Calculated properties

[r²SCAN] open-framework Si (Si24), Te_Si (site 2 of 3), 1 out of 36 (remark: doubtful): net spin moment of the cell = 0.222 μB, largest spin moment on one atom = 0.036 μB
[HSE] TiCoAl (Cmcm), (100) surface, 7.7 Å film: work function = 4.12 eV
[PET-OMat-S (machine-learned potential)] SnGeTe3 (P-31m) (remark: doubtful: it includes the strain energy of another functional's geometry): formation energy = -0.14 eV/atom
[TM] orthorhombic TiMoNi2Al4 (Pmm2), W_Mo, 1 out of 4: density of states within about 0.4 eV of the Fermi level = 0.664 states/eV per atom
[HSE] orthorhombic AgAlSnSe4 (Imma), Si_Al, 1 out of 4: substitution energy = 2.21 eV
[HSE] trigonal Co2Ag (P-3m1), (10-10) facet, t_film = 9.1 Å (remark: doubtful: the cells may be in different spin or electronic states, so their differences needn't come from the stated change): density of states within about 0.2 eV of the Fermi level = 0.326 states/eV per atom, spin polarisation near the Fermi level = -24.07 %, largest spin moment on one atom = 2.148 μB
[HSE] hexagonal NaAgF2 (P6_3/mmc), neutral Na_Ag, 32-atom cell, μi = μi(pure element) (remark: doubtful: it includes the strain energy of another functional's geometry): formation energy = -3.31 eV
[HSE06+D3(BJ)] stibnite Sb2S3 (Pnma), Br_S (3-fold site), 1 out of 24 (remark: doubtful: it includes the strain energy of another functional's geometry): substitution energy = 0.51 eV
[r²SCAN] trigonal SnGeSi6 (P3m1), neutral Ge_i, supercell of 32 atoms: largest shift of a host atom = 0.160 Å
[GGA-PBEsol] SnPtGe (F-43m): elastic constant C44 = 14.13 GPa, Poisson's ratio (Hill average) = 0.427, longitudinal speed of sound in a polycrystal = 3.652 km/s, transverse speed of sound in a polycrystal = 1.300 km/s, elastic Debye temperature = 161.2 K
[PET-OMAD-S (machine-learned potential)] Ti2TaNbC2 (P3m1), neutral Nb interstitial, 48-atom cell, from the pure elements: formation energy = 3.74 eV
[rev-vdW-DF2] monoclinic Ca4Ag4Te4ICl3 (Cm): formation energy = -1.31 eV/atom
[r2SCAN+SOC] cubic Ca3Ru4Ge4 (I-43m): density of states within about 0.4 eV of the Fermi level = 0.495 states/eV per atom
[r²SCAN] Mn2InTaO6 (R3), neutral Ta-on-Mn antisite (6-fold site), 40-atom cell, from the pure elements: formation energy = 1.93 eV
[r²SCAN] monoclinic Y3SnTe2 (C2/c), I_Te (site 2 of 2), 1 out of 12: substitution energy = 1.27 eV
[HSEsol] Ca3Ga4Al2 (C2/m), (010) surface, 8.8 Å film: work function = 3.88 eV